- pentatitanium trisilicide in P6_3/mcm, no. 193, atomic site-swapping disorder, long-range atomic order 0.76, ordered limit 1, random limit 0: PBEsol closest Si···Si contact 2.29 Å, minimum interatomic distance r_min for Si-Ti pairs 2.36 Å, closest Ti···Ti contact 2.46 Å